First-principles data

an extra Be atom in hydrogenated amorphous silicon carbonitride (SiCN:H) with 39% H, charge 0, mean over cells by r²SCAN (remark: not checked against measurements; the glass is a bond-switching model; a lower path may be missing) -> barrier to migrate 10 Å from its lowest site 3.72 eV
Tl dissolved interstitially in a-SiCN:H with 39% H, charge q = +1, average of all cells by r2SCAN+rVV10 on r2SCAN geometries (remark: not checked against measurements; the glass is a bond-switching model) -> barrier to migrate 10 Å from its lowest site 1.03 eV
extra Sb atom in organosilicate glass (SiCOH) with one methyl group to each Si, charge q = 0, average of all cells by r²SCAN (remark: not checked against measurements; the glass is a bond-switching model; an electronic state is unsure) -> barrier to migrate 10 Å from its lowest site 2.09 eV
single interstitial Na atom in a-La2O3, charge q = +1, average of all cells by PBEsol on r2SCAN geometries (remark: not checked against measurements; a learned potential made the glass; a lower path may be missing) -> barrier to migrate 10 Å from its lowest site 2.54 eV
single interstitial Co atom in a-Al2O3, charge q = 0, average of all cells by r2SCAN+rVV10 on r2SCAN geometries (remark: not checked against measurements; a learned potential made the glass; charge or spin leaves the guest in some cells) -> barrier to migrate 10 Å from its lowest site 2.14 eV
an extra Co atom in organosilicate glass (SiCOH) with one methyl group to each Si, charge 0, mean over cells by HSE06 on r2SCAN geometries (remark: not checked against measurements; the glass is a bond-switching model; charge or spin leaves the guest in some cells; an electronic state is unsure; a lower path may be missing; a saddle is unconfirmed) -> barrier to migrate 10 Å from its lowest site 2.17 eV
extra Li atom in organosilicate glass (SiCOH) with one methyl group to each Si, charge q = +1, average of all cells by PBEsol on r2SCAN geometries (remark: not checked against measurements; the glass is a bond-switching model) -> barrier to migrate 10 Å from its lowest site 0.88 eV
single interstitial K atom in a-ZrSiO4, charge q = +1, average of all cells by DD-PBE0 on r2SCAN geometries (remark: not checked against measurements; a learned potential made the glass) -> barrier to migrate 10 Å from its lowest site 2.97 eV
extra Ga atom in organosilicate glass (SiCOH) with one methyl group to each Si, charge q = +1, average of all cells by HSE06 on r2SCAN geometries (remark: not checked against measurements; the glass is a bond-switching model) -> barrier to migrate 10 Å from its lowest site 0.82 eV
single interstitial La atom in a-Ga2O3, charge q = +3, average of all cells by HSE06 on r2SCAN geometries (remark: not checked against measurements; a learned potential made the glass) -> barrier to migrate 10 Å from its lowest site 4.55 eV
extra Al atom in organosilicate glass (SiCOH) with CH2 as a quarter of its bridges, charge q = 0, average of all cells by PBEsol on r2SCAN geometries (remark: not checked against measurements; the glass is a bond-switching model) -> barrier to migrate 10 Å from its lowest site 2.09 eV
single interstitial Al atom in a-HfO2, charge q = +1, average of all cells by DD-PBE0 on r2SCAN geometries (remark: not checked against measurements; a learned potential made the glass; charge or spin leaves the guest in some cells; may be too low, as a lower state was found; a lower path may be missing) -> barrier to migrate 10 Å from its lowest site 3.81 eV
Mo atom inserted into amorphous SiBCN containing 8% H, charge q = 0, average of all cells by DD-PBE0 on r2SCAN geometries (remark: not checked against measurements; the glass is a bond-switching model; an electronic state is unsure; the guest binds to a flaw of the glass in some cells; a lower path may be missing) -> barrier to migrate 10 Å from its lowest site 4.88 eV
single interstitial Sr atom in a-Al2O3, charge q = +2, average of all cells by DD-PBE0 on r2SCAN geometries (remark: not checked against measurements; a learned potential made the glass; a lower path may be missing) -> barrier to migrate 10 Å from its lowest site 4.10 eV
an extra Cu atom in amorphous Ta2O5, charge +1, mean over cells by r2SCAN+rVV10 on r2SCAN geometries (remark: not checked against measurements; a learned potential made the glass) -> barrier to migrate 10 Å from its lowest site 0.93 eV
single interstitial Ir atom in a-Al2O3, charge q = 0, average of all cells by HSE06 on r2SCAN geometries (remark: not checked against measurements; a learned potential made the glass; a lower path may be missing) -> barrier to migrate 10 Å from its lowest site 2.85 eV
single interstitial Li atom in a-WO3, charge q = +1, average of all cells by r²SCAN (remark: not checked against measurements; a learned potential made the glass) -> barrier to migrate 10 Å from its lowest site 0.87 eV
an extra Zn atom in amorphous Si4O5N2, charge 0, mean over cells by PBEsol on r2SCAN geometries (remark: not checked against measurements; a learned potential made the glass) -> barrier to migrate 10 Å from its lowest site 1.82 eV
single interstitial Sr atom in a-InGaZnO4, charge q = +2, average of all cells by r2SCAN+rVV10 on r2SCAN geometries (remark: not checked against measurements; a learned potential made the glass) -> barrier to migrate 10 Å from its lowest site 3.26 eV
an extra Cu atom in amorphous HfO2, charge 0, mean over cells by DD-PBE0 on r2SCAN geometries (remark: not checked against measurements; a learned potential made the glass; charge or spin leaves the guest in some cells; a lower path may be missing; a saddle is unconfirmed; an electronic state is unsure) -> barrier to migrate 10 Å from its lowest site 1.98 eV
added lanthanum atom in amorphous silicon oxycarbide with 9% C and no H, charge q = +1, average of all cells by DD-PBE0 on r2SCAN geometries (remark: not checked against measurements; the glass is a bond-switching model; an electronic state is unsure; a lower path may be missing) -> barrier to migrate 10 Å from its lowest site 3.65 eV
an extra Al atom in amorphous HfSiO4, charge +1, mean over cells by r²SCAN (remark: not checked against measurements; a learned potential made the glass) -> barrier to migrate 10 Å from its lowest site 2.59 eV
an extra La atom in amorphous SiO2 with one OH group to six Si, charge +1, mean over cells by DD-PBE0 on r2SCAN geometries (remark: not checked against measurements; the glass is a bond-switching model; a saddle is unconfirmed; a lower path may be missing) -> barrier to migrate 10 Å from its lowest site 5.45 eV
single interstitial Mg atom in a-Al2SiO5, charge q = +2, average of all cells by PBEsol on r2SCAN geometries (remark: not checked against measurements; a learned potential made the glass; a lower path may be missing) -> barrier to migrate 10 Å from its lowest site 2.03 eV
an extra K atom in amorphous Zn2SiO4, charge +1, mean over cells by DD-PBE0 on r2SCAN geometries (remark: not checked against measurements; a learned potential made the glass; a lower path may be missing) -> barrier to migrate 10 Å from its lowest site 2.68 eV
single interstitial Mo atom in a-Si4O5N2, charge q = 0, average of all cells by r²SCAN (remark: not checked against measurements; a learned potential made the glass; a lower path may be missing) -> barrier to migrate 10 Å from its lowest site 3.63 eV
an extra Mo atom in organosilicate glass (SiCOH) with one methyl group to each Si, charge +1, mean over cells by DD-PBE0 on r2SCAN geometries (remark: not checked against measurements; the glass is a bond-switching model; a saddle is unconfirmed) -> barrier to migrate 10 Å from its lowest site 1.37 eV
Mg dissolved interstitially in a-SiCN:H with 39% H, charge q = 0, average of all cells by HSE06 on r2SCAN geometries (remark: not checked against measurements; the glass is a bond-switching model; a lower path may be missing) -> barrier to migrate 10 Å from its lowest site 2.77 eV
excess Al atom dissolved in fluorosilicate glass (SiOF) at 7% F, charge q = 0, average of all cells by HSE06 on r2SCAN geometries (remark: not checked against measurements; the glass is a bond-switching model; charge or spin leaves the guest in some cells) -> barrier to migrate 10 Å from its lowest site 2.63 eV
Rb_i in a-SiN:H ([H] = 20 at.%), charge q = +1, average of all cells by r²SCAN (remark: not checked against measurements; the glass is a bond-switching model; the guest binds to a flaw of the glass in some cells; a lower path may be missing) -> barrier to migrate 10 Å from its lowest site 2.67 eV
an extra K atom in hydrogenated amorphous carbon (a-C:H) with 36% H, charge 0, mean over cells by HSE06 on r2SCAN geometries (remark: not checked against measurements; the glass is a bond-switching model; charge or spin leaves the guest in some cells) -> barrier to migrate 10 Å from its lowest site 1.49 eV
single Li impurity atom in glassy SiO2 with 1 OH group to 6 Si, charge q = +1, average of all cells by DD-PBE0 on r2SCAN geometries (remark: not checked against measurements; the glass is a bond-switching model) -> barrier to migrate 10 Å from its lowest site 0.83 eV